{"compound": "CaMg2As2", "space_group": "P-3m1", "system": "point defect Ca_{Mg}^0, 30-atom supercell, referenced to the pure elements", "method": "r2SCAN meta-GGA", "formation energy [eV]": -0.17}
{"compound": "GeBi2Te4", "system": "point defect V_{Bi}^0 (site 1 of 2) in a sheet, +1% equibiaxial in-plane strain on a 28-atom cell, with the pure elements as reservoirs", "method": "DFT (PBE)", "remark": "doubtful: it includes the strain energy of another functional's geometry", "formation energy [eV]": 1.34}
{"compound": "Hf2SSe2Te", "space_group": "P3m1", "system": "point defect Se_{Te}^0, 24-atom supercell, referenced to the pure elements", "method": "r2SCAN+D3(BJ)", "formation energy [eV]": -0.91}
{"compound": "Se", "space_group": "P3121", "system": "point defect O_{i}^0, 27-atom supercell, referenced to the pure elements", "method": "PBE+D3(BJ)", "formation energy [eV]": 0.23}
{"compound": "Al2Cu", "space_group": "Cmcm", "system": "neutral Al vacancy (next to 6 Al and 6 Cu), 36-atom cell, Al-rich", "method": "MACE-MPA-0 (machine-learned potential)", "formation energy [eV]": 0.19}
{"compound": "InGaAl2O6", "space_group": "R3", "system": "point defect Al_{In}^0, 40-atom supercell, referenced to the pure elements", "method": "PET-OMat-S+D3(BJ) (machine-learned potential)", "formation energy [eV]": -3.44}
{"compound": "ordered In0.75Ga0.25Se", "space_group": "P3m1", "system": "point defect V_{Se}^0 (site 1 of 4), 32-atom supercell, referenced to the pure elements", "method": "PBE+D3(BJ)", "formation energy [eV]": 2.18}
{"compound": "Si", "space_group": "P-1", "system": "point defect V_{Si}^0 (site 4 of 4), 32-atom supercell, referenced to the pure elements", "method": "r2SCAN meta-GGA", "remark": "doubtful: it includes the strain energy of another functional's geometry", "formation energy [eV]": 3.09}
{"compound": "Si2CO6", "space_group": "C2", "system": "point defect V_{O}^0 (site 3 of 3), 36-atom supercell, referenced to the pure elements", "method": "MACE-MPA-0 (machine-learned potential)", "formation energy [eV]": 6.02}
{"compound": "TaMoSe4", "space_group": "P-6m2", "system": "point defect V_{Se}^0 (next to 3 Mo), (0001) biaxial strain ε = -0.75%, 24-atom cell, relative to the pure elements", "method": "optB88-vdW", "remark": "doubtful: it includes the strain energy of another functional's geometry", "formation energy [eV]": 2.91}
{"compound": "ordered AlP0.5Sb0.5", "space_group": "P3m1", "system": "point defect Al_{i}^0, 36-atom supercell, referenced to the pure elements", "method": "DFT (PBEsol)", "remark": "doubtful", "formation energy [eV]": 1.88}
{"compound": "Cs2ZrBr3I3", "space_group": "R3m", "system": "point defect V_{Cs}^0 (site 2 of 2), 36-atom supercell, referenced to the pure elements", "method": "MACE-MPA-0+D3(BJ) (machine-learned potential)", "formation energy [eV]": 3.78}
{"compound": "GaBSb2", "space_group": "P-4m2", "system": "point defect Sb_{i}^0, 32-atom supercell, referenced to the pure elements", "method": "BLYP", "remark": "doubtful: it includes the strain energy of another functional's geometry", "formation energy [eV]": 4.52}
{"compound": "Ga2Al2As3Sb", "space_group": "R3m", "system": "point defect V_{As}^0 (site 3 of 3), 32-atom supercell, referenced to the pure elements", "method": "DFT (PBEsol)", "remark": "doubtful: it includes the strain energy of another functional's geometry", "formation energy [eV]": 3.06}
{"compound": "Sc7Cl10", "space_group": "C2/m", "system": "point defect V_{Sc}^0 (site 3 of 4), 51-atom supercell, Cl-rich conditions", "method": "r2SCAN meta-GGA", "formation energy [eV]": -3.19}
{"compound": "Mg5ZnO6", "space_group": "Cmmm", "system": "point defect V_{Mg}^0 (site 2 of 3), 24-atom supercell, referenced to the pure elements", "method": "MACE-MPA-0+D3(BJ) (machine-learned potential)", "formation energy [eV]": 7.68}